DFT results

Cs₂KBr₃ [P3̄m1] | rSCAN (remark: doubtful: it includes the strain energy of another functional's geometry) | ΔE_f -2.1 eV atom⁻¹
ZrMo5C6 [P4/mmm] | WC (remark: doubtful: it includes the strain energy of another functional's geometry) | ΔE_f -0.1 eV atom⁻¹
SrTaNO₂ [I4cm] | r²SCAN | ΔE_f -2.6 eV atom⁻¹
LiMgPdSn [F4̄3m] | HSE06 | ΔE_f -0.7 eV atom⁻¹
SnPtS₂TeSe [C2/m] | SCAN+rVV10 (remark: doubtful: it includes the strain energy of another functional's geometry) | ΔE_f -0.5 eV atom⁻¹
Zr₂Hf₂CoIrSi₄ [C222] | BEEF-vdW | ΔE_f -0.5 eV atom⁻¹
Cu₂CdTiS₄ [I4̄2m] | LDA | ΔE_f -0.8 eV atom⁻¹
TlHgFCl2 [P21/m] | r²SCAN+rVV10 | ΔE_f -1.3 eV atom⁻¹
Hf2V3Mn [R-3m] | SCAN | ΔE_f -0.1 eV atom⁻¹
K₄SeSO₆ [P3m1] | PBEsol | ΔE_f -1.7 eV atom⁻¹
Mn2AuGe [P4/mmm] | PET-OMat-S (machine-learned potential) | ΔE_f 0.0 eV atom⁻¹
Zr3Al3Si2C4 [P-3m1] | HSE06 | ΔE_f -0.3 eV atom⁻¹
PtPbF₆ [R3̄] | r²SCAN+rVV10 | ΔE_f -2.0 eV atom⁻¹
ScInZr₂N₄ [Cmmm] | MACE-MPA-0 (machine-learned potential) | ΔE_f -1.2 eV atom⁻¹
CdMg₄S₂Se₃ [Imm2] | AM05 (remark: doubtful: it includes the strain energy of another functional's geometry) | ΔE_f -1.1 eV atom⁻¹
α-WP₂ | vdW-DF (remark: doubtful: it includes the strain energy of another functional's geometry) | ΔE_f -0.2 eV atom⁻¹
Ta₂NbV₃ [R3̄m] | TPSS (remark: doubtful: it includes the strain energy of another functional's geometry) | ΔE_f 0.0 eV atom⁻¹
Ba₄PO [P2/m] | PBEsol | ΔE_f -1.2 eV atom⁻¹
In₂Ga₂N₃Sb [Amm2] | PBEsol+D3(BJ) | ΔE_f 0.1 eV atom⁻¹
HfTi3Ge2C6 [P3m1] | OFR2 (remark: doubtful: it includes the strain energy of another functional's geometry) | ΔE_f -0.1 eV atom⁻¹
CsNaSeF₆ [P312] | PBEsol+D3(BJ) | ΔE_f -2.3 eV atom⁻¹
B2Al2N3As [Pmm2] | SevenNet-l3i5 (machine-learned potential) (remark: doubtful: it relaxed to a cell whose proportions differ from the given one's by over 8%) | ΔE_f -0.6 eV atom⁻¹
Ba₄ClF₇ [Pm] | r²SCAN+D3(BJ) (remark: doubtful: it includes the strain energy of another functional's geometry) | ΔE_f -4.0 eV atom⁻¹
AuS₂I [C222₁] | PBEsol (remark: doubtful: it includes the strain energy of another functional's geometry) | ΔE_f -0.1 eV atom⁻¹
AuRhS₂ [R3̄m] | r²SCAN | ΔE_f -0.5 eV atom⁻¹
TiRu₂RhAl₂ [Cmmm] | HSE06 | ΔE_f -1.1 eV atom⁻¹
CaTaIr [P4/nmm] | rSCAN (remark: doubtful: it includes the strain energy of another functional's geometry) | ΔE_f -0.5 eV atom⁻¹
ScAlF₆ [Fm3̄m] | PBEsol | ΔE_f -3.8 eV atom⁻¹
Ti₃Ag [P4/mmm] | MACE-MPA-0 (machine-learned potential) | ΔE_f 0.0 eV atom⁻¹
Cu2CdSiS2Se2 [Fmm2] | PBEsol+D3 | ΔE_f -0.4 eV atom⁻¹
Sc₂ZrMg [Pmmm] | WC (remark: doubtful: it includes the strain energy of another functional's geometry) | ΔE_f 0.0 eV atom⁻¹
Y₂Se₃ [C2/m] | r²SCAN+D3(BJ) (remark: doubtful: it includes the strain energy of another functional's geometry) | ΔE_f -2.2 eV atom⁻¹